| Crystal | System | Method | Remark | Result |
|---|---|---|---|---|
| gas-phase ligand exchange Ir(EtCp)(chd) + AlH3 → IrH(chd) + AlH2(EtCp) | chd: 1,3-cyclohexadiene | PBE0-D3(BJ)//ωB97X-D3(BJ) | not checked against measurements | transition-state enthalpy at 298 K (relative to the separated reactants, singlet path, step 1 of 2) 27.5 kJ/mol |
| gas-phase ligand exchange between Pt(CH2CHCH2)2 and AlCl3 to form Pt(CH2CHCH2)Cl and Al(CH2CHCH2)Cl2 | - | r2SCAN-D4//ωB97X-D3(BJ) | not checked against measurements | transition-state enthalpy at 298 K (relative to the separated reactants, singlet path, step 1 of 2) -39.4 kJ/mol |
| gas-phase ligand exchange Ti(N(CH3)2)4 + BH3 → TiH(N(CH3)2)3 + BH2N(CH3)2 | - | ωB97M-V//ωB97X-D3(BJ) | not checked against measurements | transition-state enthalpy at 298 K (relative to the separated reactants, singlet path, step 2 of 2) -81.0 kJ/mol |
| the gas-phase insertion RhH(CO)4 + SiH2 → Rh(SiH3)(CO)4 | - | CCSD(T)//ωB97X-D3(BJ) | the same calculation in ωB97M-V missed its lab check on activation energies; a lower saddle may exist; its basis overbinds saddles with such heavy atoms, so the barrier is probably too low | transition-state enthalpy at 298 K (relative to the separated reactants, singlet path, step 1 of 2) -38.4 kJ/mol |
| the gas-phase ligand exchange MoH2Cp2 + AlH3 → MoH3Cp + AlH2Cp | - | r2SCAN-D4//ωB97X-D3(BJ) | not checked against measurements | transition-state enthalpy at 298 K (relative to the separated reactants, singlet path, step 2 of 2) 3.4 kJ/mol |
| gas-phase ligand exchange Cu(iPr-amd) + Al(CH3)2Cl → CuCl + Al(iPr-amd)(CH3)2 | iPr-amd: N,N'-diisopropylacetamidinate | ωB97M-V//ωB97X-D3(BJ) | not checked against measurements | transition-state enthalpy at 298 K (relative to the separated reactants, singlet path, step 2 of 2) -207.9 kJ/mol |
| gas-phase ligand exchange between CuCl and AlH(CH3)2 to form CuH and Al(CH3)2Cl | - | CCSD(T)//ωB97X-D3(BJ) | not checked against measurements; its basis overbinds saddles with such heavy atoms, so the barrier is probably too low | transition-state enthalpy at 298 K (relative to the separated reactants, singlet path, step 1 of 2) -142.9 kJ/mol |
| gas-phase ligand exchange between WF6 and BCl3 to form WClF5 and BCl2F | - | r2SCAN-D4//ωB97X-D3(BJ) | not checked against measurements | transition-state enthalpy at 298 K (relative to the separated reactants, singlet path, step 2 of 2) 55.7 kJ/mol |